When Pt4Ta in I4/m, No. 87 is calculated with r2SCAN, the ρ_calc is 20.49 g/cm³, the mean NN distance is 2.772 Å, the a is 6.300 Å, the unit-cell edge length c is 3.925 Å and the mean Pt–neighbor distance (12 nearest neighbors) is 2.806 Å. We ran LDA on the (101) surface of Mg3Ba4 in I4/mmm, No. 139 (4.2 Å slab) (remark: doubtful: it includes the strain energy of another functional's geometry) and found that its surface formation energy is 0.7 J/m². When a film, in (100) orientation, of In4RbI5 (approx. thickness: 11 Å, orientation: {310} (parent cubic basis), substitution: Tl for outermost In) is calculated with LDA, the E_vac − E_VBM is 4.6 eV. We ran PBEsol+DMFT on the (100) surface of PdNb2 in Fmmm, No. 69 (3.6 Å slab) and found that its highest long-lived on-site d-electron moment in the paramagnetic (PM) phase is 0.231 μB, its largest instantaneous d-shell magnetic moment is 1.812 μB and its quasiparticle mass renormalization is 1.197. When neutral Sn on the Mg site (Sn_Mg) (site 1 of 2) in ZnSnMg2O4 in Pm, No. 6 (32-atom host supercell, chemical potentials taken from the elemental phases) is calculated with AM05 (remark: doubtful: it includes the strain energy of another functional's geometry), the formation energy is 3.5 eV. When a neutral missing Zn atom (v_Zn) (next to 12 Zn) in AlZn7 in C2/m, No. 12 (supercell size: 32 atoms) is calculated with HSEsol, the N(E) within ~0.4 eV of EF is 0.281 states/eV per atom. We ran BEEF-vdW on a neutral missing Sc atom (v_Sc) in AuScO3 in Cmmm, No. 65 (30-atom host supercell, chemical potentials taken from the elemental phases) (remark: doubtful: it includes the strain energy of another functional's geometry) and found that its formation energy is 12.1 eV. When the (001) surface of Sn4Au2Ni in C2/m, No. 12 (11.5 Å slab) is calculated with PBEsol, the work function Φ is 4.4 eV. We ran r2SCAN on a neutral missing Ga atom (v_Ga) (site 2 of 2) in GaMg3 in R-3m, No. 166 (Mg-rich limit, 32-atom supercell) and found that its formation energy is 1.1 eV. We ran r2SCAN on a Bi-on-Pb substitution (Bi_Pb) (4-fold site) in Pb2BaF5I in P4/nmm, No. 129 (1 out of 8) and found that its net spin magnetic moment per cell is 1 μB and its largest single-site spin moment (m_max) is 0.219 μB. When GaCoRhNb in F-43m, No. 216 is calculated with r2SCAN, the magnetic moment per atom is 0.5 μB per atom. We ran PBEsol on GaVHf in I4/mmm, No. 139 and found that its N(E) within ~0.4 eV of EF is 0.885 states/eV per atom.